Computed values

With DFT (LDA), we obtain for Sn2Ga2Te5 [P-3m1, #164] (remark: doubtful) a N(EF) of 0.521 states/eV per atom.
With WC, we obtain for LuAuSn [P63mc] a N(EF) of 0.145 states/eV per atom.
With rev-vdW-DF2, we obtain for ordered Sn0.5Ge0.5Te [Pmn2_1, #31] (at 4 GPa) a N(EF) of 0.075 states/eV per atom.
With PBE+D3(BJ), we obtain for CdIn2SiO4 [P-3m1, #164] (remark: doubtful) a N(EF) of 0.264 states/eV per atom.
Calculations on SbBPAs [R3m] (on the lattice of TlBPAs) with DFT (PBE) yield a N(EF) of 0.429 states/eV per atom and an avg. Fermi velocity vF of 5.587 10⁵ m/s.
Calculations on GeSb [F-43m, #216] with PW91 yield a N(EF) of 1.129 states/eV per atom and an avg. Fermi velocity vF of 4.535 10⁵ m/s.
Calculations on ordered Pb3P0.5As1.5 [R-3m, #166] (+1.5% biaxial strain in the (0001) plane, other dimensions held) with DFT (PBE) (remark: doubtful: the k-mesh, or the interpolation on it, may be too coarse) yield a N(EF) of 0.174 states/eV per atom.
With DFT (PBE), we obtain for MoIrO6 [P4/mmm, #123] (at 20 GPa) a N(EF) of 0.308 states/eV per atom.
With DFT (LDA), we obtain for Pb2HgH6 [I4/mmm, #139] a N(EF) of 0.210 states/eV per atom.
Calculations on VNbN2 [P-6m2, #187] (+3% biaxial strain in the (11-20) plane, other dimensions held) with DFT (PBE) yield a N(EF) of 0.315 states/eV per atom, an avg. Fermi velocity vF of 2.826 10⁵ m/s, an E_strain of 38.36 meV atom⁻¹ and a mean in-plane stress (negative in compression) of 19.89 GPa.
Calculations on FeIr3Sn4 [R3, #146] (+2.4% biaxial strain in the (0001) plane) with BLYP (remark: not the ground state) yield a N(EF) of 0.473 states/eV per atom, a spin polarization near the Fermi level of -52.20 % and a largest atomic spin magnetic moment of 1.674 Bohr magnetons.
Calculations on VWC2 [P-6m2, #187] (+6.75% shear strain between [1-100] and [0001]) with DFT (PBEsol) yield a N(EF) of 0.537 states/eV per atom, an avg. Fermi velocity vF of 4.652 10⁵ m/s, an E_strain of 21.09 meV atom⁻¹ and a shear stress σs of 8.794 GPa.
With DFT (PBEsol), we obtain for Re2NiSn [Ama2, #40] a N(EF) of 0.715 states/eV per atom.
Calculations on VPtS4 [P2/m] with LDA (VWN) yield a N(EF) of 0.416 states/eV per atom, a spin polarization near the Fermi level of 83.46 % and a largest atomic spin magnetic moment of 1.015 Bohr magnetons.
With DFT (PBE), we obtain for face-centered cubic Pb a N(EF) of 0.526 states/eV per atom, an avg. Fermi velocity vF of 13.57 10⁵ m/s, a VRH shear modulus G of 11.62 GPa, an aggregate Young's modulus Y (VRH) of 31.74 GPa, a stiffness matrix element C11 of 48.27 GPa and a stiffness matrix element C12 of 35.12 GPa. As measured, it has a shear modulus of 5.4 GPa (polycrystal, rolled), a Young's modulus of 16 GPa, a C11 of 48.5 GPa (single crystal) and a C12 of 42.3 GPa (single crystal, 298 K, adiabatic).
Calculations on tetragonal WSi2 [I4/mmm, #139] with SCAN yield a N(EF) of 0.061 states/eV per atom and a ΔE (vs. P6422 phase) of -75.64 meV atom⁻¹.
With DFT (PBE), we obtain for Fe5Co2Pt3 [P4/mmm, #123] a N(EF) of 0.778 states/eV per atom, a spin polarization near the Fermi level of -54.92 % and a largest atomic spin magnetic moment of 3.048 Bohr magnetons.
Calculations on Sr2ZrVO6 [P4/mmm, #123] (+4.5% biaxial strain in the (001) plane) with DFT (PBEsol) yield a N(EF) of 0.285 states/eV per atom, a spin polarization near the Fermi level of 100 % and a largest atomic spin magnetic moment of 0.958 Bohr magnetons.
With r²SCAN+D3(BJ)-ATM, we obtain for La2TiGaO6 [P4/mmm, #123] (at 15 GPa) (remark: doubtful) a N(EF) of 0.272 states/eV per atom and a spin polarization near the Fermi level of 66.05 %.
With DFT (PBEsol), we obtain for γ-TiCu [P4/nmm, #129] (+1% biaxial strain in the (100) plane, other dimensions held) a N(EF) of 0.631 states/eV per atom, an avg. Fermi velocity vF of 3.850 10⁵ m/s, an E_strain of 1.867 meV atom⁻¹ and a mean in-plane stress (negative in compression) of 3.055 GPa.
Calculations on PtBi4 [P4/nbm] (+3.6% shear strain between [110] and [001]) with WC (remark: doubtful) yield a N(EF) of 0.465 states/eV per atom.
Calculations on ordered Hf0.25Zr0.75N [P4/mmm, #123] (-1.2% biaxial strain in the (001) plane) with DFT (PBE) yield a N(EF) of 0.309 states/eV per atom and a mean in-plane stress (negative in compression) of -7.588 GPa.
Calculations on Ge2Ga2Te5 [P-3m1, #164] with DFT (r2SCAN) yield a N(EF) of 0.381 states/eV per atom.
With PBEsol+D3(BJ), we obtain for ZnSiPBi [R3m, #160] a N(EF) of 0.659 states/eV per atom and an avg. Fermi velocity vF of 5.024 10⁵ m/s.
With WC, we obtain for NbZrCN [P4/mmm, #123] (at 12 GPa) a N(EF) of 0.334 states/eV per atom and an avg. Fermi velocity vF of 8.205 10⁵ m/s.
With DFT (PBE), we obtain for WMoO4 [Cmmm] (-1.5% uniaxial strain along [010]) a N(EF) of 0.315 states/eV per atom, an E_strain of 4.878 meV atom⁻¹ and a σ_uniaxial (tensile > 0) of -9.232 GPa.
Calculations on Ba2AsVO6 [Pm, #6] (on the lattice of Ba2SbVO6) with DFT (r2SCAN) yield a N(EF) of 0.157 states/eV per atom and a spin polarization near the Fermi level of 70.11 %.
With DFT (PBEsol), we obtain for PdPtGeSi [Pm, #6] (at 10 GPa) a N(EF) of 0.244 states/eV per atom.
With DFT (LDA), we obtain for IrMoO4 [Cmmm, #65] (remark: not the ground state) a N(EF) of 0.514 states/eV per atom and a largest atomic spin magnetic moment of 0.001 Bohr magnetons.
Calculations on InGaAsSb [R3m, #160] with DFT (PBE) yield a N(EF) of 0.097 states/eV per atom.
With DFT (PBE), we obtain for KYCr2O6 [P4/mmm] (on the lattice of RbYCr2O6) a N(EF) of 0.333 states/eV per atom, a spin polarization near the Fermi level of 100 % and a largest atomic spin magnetic moment of 1.590 Bohr magnetons.
Calculations on Pd5Co3Ni2 [Cmmm] with DFT (PBEsol) yield a N(EF) of 1.427 states/eV per atom, a spin polarization near the Fermi level of -78.74 % and a largest atomic spin magnetic moment of 1.961 Bohr magnetons.